* AlSbO3 in R3m: DFT-r2SCAN (remark: doubtful: two programs disagree under PBEsol) average lattice thermal conductivity at 300 K 12.70 W/(m·K), phonon thermal conductivity κ<sub>ph</sub> in the plane normal to c at 300 K 13.00 W/(m·K), c-axis lattice thermal conductivity at 300 K 12.08 W/(m·K), average lattice thermal conductivity of the isotopically pure crystal at 300 K 12.76 W/(m·K)
* PtPdS<sub>4</sub> in P2<sub>1</sub>/c: DFT-r2SCAN (remark: doubtful: it includes the strain energy of another functional's geometry) formation energy -0.4 eV/atom
* zinc-blende beryllium selenide, (001) in-plane biaxial strain of -0.5%: DFT-PBEsol strain energy 0.413 meV per atom, mean biaxial stress (tension positive) -0.715 GPa
* Ni<sub>6</sub>HfAl in P-6m2: DFT-PBEsol cell volume per atom 12 A^3/atom
* pyrite-type magnesium peroxide, (001) in-plane biaxial strain of -2%: DFT-PBEsol lowest optical phonon frequency at Γ (imaginary shown as negative) 211.7 cm^-1, average lattice thermal conductivity at 300 K 36.58 W/(m·K), average lattice thermal conductivity of the isotopically pure crystal at 300 K 38.48 W/(m·K)
* CsMg<sub>2</sub>Cd<sub>2</sub>P<sub>3</sub> in P4mm: PET-OMat-S (machine-learned potential) lowest optical phonon frequency at Γ (imaginary shown as negative) 33.87 cm^-1, average lattice thermal conductivity at 300 K 1.222 W/(m·K), phonon thermal conductivity κ<sub>ph</sub> in the plane normal to c at 300 K 1.682 W/(m·K), c-axis lattice thermal conductivity at 300 K 0.301 W/(m·K), average lattice thermal conductivity of the isotopically pure crystal at 300 K 1.236 W/(m·K)
* Ru<sub>4</sub>Ni<sub>2</sub>Al<sub>3</sub>Ga<sub>3</sub> in I4/mmm: DFT-r2SCAN formation energy -0.5 eV/atom
* TaAlF<sub>6</sub> in Fm-3m: HSE06+BSE exciton binding energy (lowest direct state) 1.570 eV, energy of the first bright exciton 2.766 eV, real part of the complex refractive index at 589 nm with excitonic effects 1.746
* Ti2TaW5 in C2/m, +4.5% biaxial strain in the (001) plane: DFT (LDA) density of states within about 0.2 eV of the Fermi energy 0.827 states/eV per atom
* PbMg4SeTe4 in I4/mmm, at 6 GPa: vdW-DF-cx cell volume per atom 24 A^3/atom
* Ca<sub>3</sub>Ag<sub>2</sub>Zn in Cmmm: DFT-PBEsol formation energy -0.3 eV/atom
* ScNbP<sub>2</sub> in R-3m: TM density of states within about 0.2 eV of the Fermi energy 0.376 states/eV per atom, average band velocity magnitude at E<sub>F</sub> 4.870 10⁵ m/s